Calculated properties

1. ordered PbSe0.8Te0.2 (space group R-3m, no. 166), +2% isotropic strain within the (0001) plane: SevenNet-0 (machine-learned potential) volume per atom 31.6 Å³ per atom
2. LiHg2AlSe4 (lithium mercury aluminum selenide) (space group I-4, no. 82): PET-MAD-S 1.6+D3(BJ) (machine-learned potential) elastic constant C44 21.13 GPa, Poisson's ratio (Hill) 0.339, polycrystalline P-wave velocity 3.287 km s⁻¹, polycrystalline transverse sound velocity 1.623 km s⁻¹, Debye temperature ΘD from the average sound velocity 184.1 K